Calculations on CoHfIrSc (No. 216) with r²SCAN+SOC yield a net spin moment of 0.26 μ_B/atom.